{"compound": "InMnGaF6", "space_group": "P312", "system": "+3% biaxial strain in the (0001) plane", "method": "r²SCAN+rVV10", "maximum local spin moment [μ_B]": 4.457, "total energy per atom referenced to zero strain [meV per atom]": 7.713, "average in-plane stress (tensile positive) [GPa]": 2.617}
{"compound": "tetragonal NaTbO2", "space_group": "I41/amd", "system": "-1% equibiaxial strain in (001)", "method": "HISS", "maximum local spin moment [μ_B]": 5.908, "total energy per atom referenced to zero strain [meV per atom]": 2.205, "average in-plane stress (tensile positive) [GPa]": -2.536}
{"compound": "tetragonal TmAgTe2", "method": "MGGAC", "maximum local spin moment [μ_B]": 1.823}
{"compound": "monoclinic SnFe2I6", "space_group": "C2/m", "method": "HSE06", "maximum local spin moment [μ_B]": 3.674}
{"compound": "tetragonal Ti2Cu3Ga", "space_group": "P4/mmm", "system": "using the Ti2Ru3Ga cell parameters", "method": "r²SCAN+SOC", "maximum local spin moment [μ_B]": 0.596, "magnitude of the largest atomic orbital magnetic moment [μ_B]": 0.005}
{"compound": "trigonal ZrNb2ReS8", "space_group": "P3m1", "system": "+1.6% equibiaxial strain in (0001)", "method": "vdW-DF", "remark": "doubtful: a missing or small moment may come from starting with too little spin, or none", "maximum local spin moment [μ_B]": 0.007}
{"compound": "monoclinic ordered MgMnS1.5Te0.5", "space_group": "Pm", "method": "PBEsol+SOC", "maximum local spin moment [μ_B]": 4.058, "magnitude of the largest atomic orbital magnetic moment [μ_B]": 0.021}
{"compound": "scheelite gadolinium vanadate", "method": "PBEsol+SOC", "maximum local spin moment [μ_B]": 6.744, "magnitude of the largest atomic orbital magnetic moment [μ_B]": 0.014}